Calculated properties

reaction Ir(hfac)(CO)2* + H* → Ir(CO)2* + Hhfac* on Ir(211) precovered with 5.5 H per nm², 1.82 nm² cell, Hhfac: hexafluoroacetylacetone (enol), hfac: hexafluoroacetylacetonate; r2SCAN+rVV10//rev-vdW-DF2 (remark: the same calculation in rev-vdW-DF2 missed its lab check on clean surfaces' barriers); transition-state energy relative to the separately adsorbed reactants 0.92 eV